First-principles data

formula	space group	method	bulk modulus K [GPa]
Ta4Pd	P-1	PET-MAD-S 1.6 (machine-learned potential)	177